First-principles data

We ran DFT (r2SCAN) on ordered Ga0.5Al0.5BN2 (space group No. 160) (-0.5% biaxial strain in the (0001) plane) and found that its average volume per atom is 8 Å³/atom.
When BaPt2Au4 (space group No. 139) is calculated with MACE-MPA-0 (machine-learned potential), the isotropic shear modulus μ (Hill approximation) is 31.27 GPa, the modulus of elasticity (Hill average) is 85.95 GPa, the elastic tensor component C11 is 143.5 GPa, the elastic tensor component C12 is 116.1 GPa, the elastic tensor component C13 is 76.01 GPa and the elastic tensor component C33 is 203.0 GPa.
When AuLaO2 (space group R-3m) is calculated with DFT (PBEsol), the average volume per atom is 19 Å³/atom.
We ran DFT-LDA on Cu2CdGeSe3Te (space group Cm) (-1% uniaxial strain along [010]) and found that its strain energy is 0.502 meV/atom and its tension-positive uniaxial stress is -0.690 GPa.
When TiCuB (space group No. 63) is calculated with MACE-MPA-0 (machine-learned potential), the isotropic shear modulus μ (Hill approximation) is 89.09 GPa, the modulus of elasticity (Hill average) is 227.2 GPa, the ν_VRH is 0.275, the longitudinal wave velocity of the polycrystalline aggregate is 6.807 km s⁻¹, the S-wave velocity of the polycrystalline material is 3.793 km s⁻¹ and the θD from the mean sound velocity is 566.7 K.
We ran DFT (PBEsol) on RbAlPH (space group P63mc) (-1.5% biaxial strain in the (0001) plane) and found that its calculated E_gap is 2.0 eV.
We ran DFT-LDA on RbLiO (space group No. 216) and found that its min. optical phonon freq. at Γ (imag. as negative) is 112.4 1/cm.
When Ba2CuNiO4 (space group C2/m) (-1% biaxial strain in the (001) plane) is calculated with PBEsol+SOC, the net magnetic moment μ is 0.1 μB per atom.
We ran MACE-MPA-0 (machine-learned potential) on Mg3Nb2O8 (space group No. 12) (-4.5% uniaxial strain along [001]) (remark: without LO-TO splitting) and found that its highest-frequency Γ mode without LO–TO splitting is 809 1/cm.
When C2H3CuClN (space group No. 11) is calculated with rVV10, the min. optical phonon freq. at Γ (imag. as negative) is 19.78 1/cm.
We ran DFT (PBEsol) on GaBNP (space group No. 156) (-1.2% biaxial strain in the (0001) plane) and found that its electron effective mass is 0.24 m_0.
When TiIr2Ga (space group I4/mmm) is calculated with DFT (PBEsol), the formation energy per atom is -0.8 eV per atom.